Computed values

Compound, Symmetry, System, Functional, Remark, max. abs. orbital moment on a single atom [Bohr magnetons]
CrFe2Pd2, I4/mmm, at 4.5 GPa, PBEsol+SOC, doubtful, 0.061